First-principles data

When lithium barium scandium telluride (LiBaScTe₃) (space group Cmcm) is calculated with r2SCAN+rVV10, the conduction-band density-of-states effective mass is 0.58 m_e, the 300 K effective density of conduction-band states NC is 1.1e+19 cm⁻³, the CB1–CB2 separation is 0.28 eV, the hole effective mass mp* is 0.42 m_e, the hole density-of-states effective mass is 0.53 m_e and the hole effective density of states (Nv) at 300 K is 9.6e+18 cm⁻³.

When ZnS (zinc(II) sulfide) (space group P3m1) is calculated with r2SCAN meta-GGA, the conduction-band density-of-states effective mass is 0.20 m_e, the 300 K effective density of conduction-band states NC is 2.3e+18 cm⁻³, the CB1–CB2 separation is 0.04 eV, the hole effective mass mp* is 1.3 m_e, the hole density-of-states effective mass is 1.8 m_e and the hole effective density of states (Nv) at 300 K is 6e+19 cm⁻³. Experiment gives ZnS (phase not stated) a hole mass of 0.57 m_e (weighted average).

When Ac₂ONBr (space group I4̄m2) is calculated with r2SCAN+rVV10, the conduction-band density-of-states effective mass is 0.61 m_e, the 300 K effective density of conduction-band states NC is 1.2e+19 cm⁻³, the CB1–CB2 separation is 1.35 eV, the hole effective mass mp* is 1.5 m_e, the hole density-of-states effective mass is 3.4 m_e and the hole effective density of states (Nv) at 300 K is 1.6e+20 cm⁻³.

When C₁₀H₁₀N₁₂NiO₂ (space group P2₁/c) is calculated with r2SCAN+rVV10, the conduction-band density-of-states effective mass is 2.6 m_e, the 300 K effective density of conduction-band states NC is 1.1e+20 cm⁻³, the spacing of the two lowest conduction bands in the spin channel of the CBM is 0.00 eV, the spin splitting between the conduction band edges is 0.03 eV, the hole effective mass mp* is 10 m_e and the hole density-of-states effective mass is 7.7 m_e.